DFT results

A two-dimensional crystal of AgP<sub>2</sub>BiSe<sub>6</sub> (R-3, no. 148) (1-layer slab) was studied in HSE06@PBE (remark: doubtful), where its electron affinity (EA) equals 3.75 eV.
Within vdW-DF-cx, a C-for-N substitution (site 2 of 3) in Zn<sub>3</sub>MoN<sub>4</sub> (Pmn2<sub>1</sub>, no. 31) (site fraction 1/16) is found to have a total magnetization of the cell of 0.960 Bohr magnetons and a maximum local spin moment of 0.356 Bohr magnetons.
InAl5N3As3 (Cm) was studied in r2SCAN, where its lattice constant a equals 13.32 angstrom, its unit cell dimension b equals 3.628 angstrom and its cell length c equals 8.568 angstrom.
Neutral Kr in an interstitial position in Zr<sub>2</sub>CuAs<sub>4</sub> (P-4m2, no. 115) (periodic cell with 28 atoms) was studied in HISS, where its mean density of states in a window of roughly ±0.4 eV centred on E<sub>F</sub> equals 0.201 states/eV per atom.
Within HSE06, MgHg3STe3 (Amm2) is found to have a formation enthalpy of -0.42 eV/atom.
Within SOGGA, the (100) surface of RuCoNi (C2/m) (5.2 Å film) (remark: doubtful: it includes the strain energy of another functional's geometry) is found to have a γ<sub>surf</sub> of 2.82 J/m2.
Within LDA, the (100) surface of BaPdSiGe2 (I4mm) (9.0 Å film) (remark: doubtful: it includes the strain energy of another functional's geometry) is found to have a γ<sub>surf</sub> of 0.96 J/m2.
Within PBEsol, a Mo-for-Ta substitution in TaVO<sub>5</sub> (P4/n, no. 85) (site fraction 1/4) is found to have a lattice constant a of 6.759 angstrom, a cell length c of 4.004 angstrom, an avg. dopant–NN distance (6 neighbors) of 1.939 angstrom and a ΔV<sub>atom</sub>/V<sub>atom</sub> of -0.475 %.
Within r²SCAN+SOC, MoPd<sub>2</sub> (Cmcm, no. 63) (remark: doubtful: it includes the strain energy of another functional's geometry) is found to have a formation enthalpy of -0.08 eV/atom.
LaLuSc<sub>2</sub>Se<sub>6</sub> (P3m1, no. 156) was studied in HSE06, where its calculated width of the largest electronic gap close to E<sub>F</sub> equals 1.610 eV and its calculated E<sub>LUMO</sub> − E<sub>HOMO</sub> equals 1.610 eV.
Sn substituting for In in InSiTe3 (P-31m) (1 in 6) was studied in PET-MAD-S 1.6+D3(BJ) (machine-learned potential), where its energy of substitution equals 0.52 eV.
A Zr-for-Sc substitution (8-fold site) in Sc<sub>3</sub>PtNi<sub>2</sub> (P4/mmm, no. 123) (site fraction 1/12) was studied in AM05 (remark: doubtful: it includes the strain energy of another functional's geometry), where its energy of substitution equals 0.15 eV.
An Au-for-Ti substitution (15-fold site) in Mn5Si3-type Ti<sub>5</sub>Si<sub>3</sub> (site fraction 1/20) was studied in v2-sregTM, where its mean density of states in a window of roughly ±0.4 eV centred on E<sub>F</sub> equals 0.698 states/eV per atom.
A (0001) slab of Pd<sub>3</sub>NiSb<sub>8</sub> (R-3, no. 148) (7.4 Å thick film) was studied in HSE06, where its mean density of states in a window of roughly ±0.2 eV centred on E<sub>F</sub> equals 0.592 states/eV per atom.
Pt2Al (Pnma) was studied in HSE06, where its volume per atom equals 14.5 Å³/atom.
A Cu-for-Cd substitution in CdInPS (R3m, no. 160) (site fraction 1/7) was studied in r2SCAN, where its calculated width of the largest electronic gap close to E<sub>F</sub> equals 1.121 eV and its calculated E<sub>LUMO</sub> − E<sub>HOMO</sub> equals 0.000 eV.